First-principles data

| Compound | System | Functional | Remark | Result |
|---|---|---|---|---|
| bare tungsten(110) | reaction Hf(NMe2)4 → C8H23HfN4* + H* (by C-H scission; Hf(NMe2)4 = tetrakis(dimethylamido)hafnium) at a full inhibitor layer of 1,3-diisopropylimidazol-2-ylidene (bound by IiPr → C9H15N2* + ½ H2; 1.3 per nm²), 1.48 nm² supercell | optB88-vdW//r2SCAN+rVV10 | not checked against measurements | transition-state energy relative to the separated reactants -0.52 eV; activation barrier from the adsorbed state 0.73 eV; shift of the transition-state energy by the inhibitor, inhibited less uninhibited surface, each at its best site 2.41 eV; energy of the adsorbed products relative to the separated reactants -1.52 eV |
| amorphous HfO2 with 6.7 OH/nm² | reaction [C4H9N]H* + Hf(NMe2)4 → [C4H9N]Hf(NMe2)3* + HNMe2 (Hf(NMe2)4 = tetrakis(dimethylamido)hafnium) at a full inhibitor layer of butylamine (bound by BuNH2 + OH* → C4H10N* + H2O; 4.2 per nm²), 1.19 nm² supercell | optB88-vdW//r2SCAN+rVV10 | not checked against measurements; one patch of a glass that a learned potential made | transition-state energy relative to the separated reactants 1.33 eV; activation barrier from the adsorbed state 2.36 eV; energy of the adsorbed products relative to the separated reactants 0.40 eV; ΔE, separated reactants → separated products 0.20 eV |